compound & symmetry & case & functional & lowest optical phonon frequency at Γ (imaginary shown as negative) [cm⁻¹] \\
\hline
GeSn6C & P3m1, #156 & -1.2% equibiaxial strain in (0001) & r²SCAN & 29.42 \\